Simulation summary

Calculations on the gas-phase dissociative electron attachment e⁻ + Si(NMe2)(OMe) → Si(NMe2)⁻ + OCH3 with B2GP-PLYP-D3(BJ)//ωB97X-D3(BJ) (remark: not checked against measurements; a ground state's spin is unsure) yield a thermochemical threshold E_th(0 K) of 4.49 eV.
With transition-state theory on r2SCAN+rVV10, we obtain for the etch step (*Si)2SiCl2 + F2(g) → (*Si)SiCl2F + *SiF (F2 breaking the Si-Si back bond; once the site has reacted with 1 Cl2) on Si(111) with a full layer of Cl, one on each top Si atom (1.15 nm² cell) (remark: this method missed its lab check on barriers; a lower path may exist; a structure isn't fully relaxed; an adsorbed atom starts beneath the surface; includes the strain of a crowded layer) a log10 of the pseudo-first-order rate constant in s⁻¹ per free site, from the gas at 1 Torr and 25 °C of -3.0, a log10 of the pseudo-first-order rate constant in s⁻¹ per free site, from the gas at 1 Torr and 250 °C of -0.2, a log10 of the pseudo-first-order rate constant in s⁻¹ per free site, from the gas at 1 Torr and 600 °C of 1.4 and a log10 of the unimolecular rate constant in s⁻¹ at 25 °C, adsorbed state to transition state of 4.3.